First-principles data

With r2SCAN with HSE06 band edges, we obtain for sulfur on the oxygen site in ferroelectric orthorhombic ZrO$_{2}$ (site 4a: 0.13 0.43 0.36) a zero phonon line (electron capture at charge +2) of 3.30 eV, a relaxation energy (electron capture at charge +2) of 2.60 eV, a mean phonon energy (electron capture at charge +2) of 40 meV, a lower bound on the Huang Rhys factor (electron capture at charge +2) of 64.5 and a classical barrier to nonradiative capture (electron capture at charge +2) of 0.05 eV.
With r2SCAN with HSE06 band edges, we obtain for a bromine vacancy defect in orthorhombic Ba(OH)Br [Pnma] a zero phonon line (hole capture at charge 0) of 4.52 eV, a relaxation energy (hole capture at charge 0) of 0.94 eV, a mean phonon energy (hole capture at charge 0) of 45 meV, a classical barrier to nonradiative capture (hole capture at charge 0) of 3.42 eV, an emission peak if radiative (hole capture at charge 0) of 3.58 eV and an emission width at 300 K (hole capture at charge 0) of 0.58 eV.
Calculations on a lanthanum interstitial in monoclinic La$_{4}$Al$_{2}$O$_{9}$ [P2$_{1}$/c] with r2SCAN with HSE06 band edges yield a zero phonon line (hole capture at charge +2) of 4.16 eV, a relaxation energy (hole capture at charge +2) of 0.79 eV, a mean phonon energy (hole capture at charge +2) of 61 meV, a lower bound on the Huang Rhys factor (hole capture at charge +2) of 13.0, a classical barrier to nonradiative capture (hole capture at charge +2) of 3.59 eV and an emission peak if radiative (hole capture at charge +2) of 3.37 eV.
Calculations on Si on B's site in NaBH4 [P42/nmc] with r2SCAN with HSE06 band edges yield a zero phonon line (hole capture at charge 0) of 5.15 eV, a relaxation energy (hole capture at charge 0) of 2.44 eV, a mean phonon energy (hole capture at charge 0) of 96 meV, a lower bound on the Huang Rhys factor (hole capture at charge 0) of 25.3, a classical barrier to nonradiative capture (hole capture at charge 0) of 0.75 eV and an emission peak if radiative (hole capture at charge 0) of 2.71 eV.
With r2SCAN+rVV10 with HSE06 band edges, we obtain for Dy on Li's site in LiNbCl6 [R-3] (remark: further charges may be stable; The perfect crystal gains by a distortion that a defect or a carrier set off in another calculation, so it is probably unstable at 0 K, and these numbers are for the undistorted form) a zero phonon line (hole capture at charge +1) of 2.46 eV, a relaxation energy (hole capture at charge +1) of 0.49 eV, a mean phonon energy (hole capture at charge +1) of 42 meV, a lower bound on the Huang Rhys factor (hole capture at charge +1) of 11.7, a classical barrier to nonradiative capture (hole capture at charge +1) of 1.99 eV and an emission peak if radiative (hole capture at charge +1) of 1.97 eV.
Calculations on an aluminum vacancy defect in theta-Al$_{2}$O$_{3}$ (4i site at (0.09, 0, 0.3)) with hybrid DFT (HSE06) yield a zero phonon line (electron capture at charge -2) of 4.61 eV, a relaxation energy (electron capture at charge -2) of 1.44 eV, a mean phonon energy (electron capture at charge -2) of 77 meV, a lower bound on the Huang Rhys factor (electron capture at charge -2) of 18.6, a classical barrier to nonradiative capture (electron capture at charge -2) of 1.74 eV and an emission peak if radiative (electron capture at charge -2) of 3.17 eV.
Calculations on fluorine on the sulfur site in monoclinic RhSnS [P2$_{1}$/c] with r2SCAN with HSE06 band edges (remark: further charges may be stable) yield a zero phonon line (electron capture at charge 0) of 0.34 eV, a relaxation energy (electron capture at charge 0) of 0.14 eV, a mean phonon energy (electron capture at charge 0) of 24 meV, a lower bound on the Huang Rhys factor (electron capture at charge 0) of 5.7 and a classical barrier to nonradiative capture (electron capture at charge 0) of 0.07 eV.
Calculations on an oxygen vacancy defect in monoclinic La$_{2}$Ti$_{2}$O$_{7}$ (site 2a: 0.4 0.76 0.06) with DD-RSH-CAM (remark: further charges may be stable) yield a zero phonon line (hole capture at charge +1) of 4.30 eV, a relaxation energy (hole capture at charge +1) of 1.29 eV, a mean phonon energy (hole capture at charge +1) of 73 meV, a lower bound on the Huang Rhys factor (hole capture at charge +1) of 17.6, a classical barrier to nonradiative capture (hole capture at charge +1) of 1.76 eV and an emission peak if radiative (hole capture at charge +1) of 3.01 eV.